SrNiAl2 (Cmcm, #63), point defect Si_Al, 1 in 16; rev-vdW-DF2; average DOS within approximately ±0.4 eV of the Fermi level 0.501 states/eV per atom